First-principles data

[HSE06] Sr3AlSb3 [Cmce]: calculated band gap = 1.03 eV; vs experiment: band gap 0.7 eV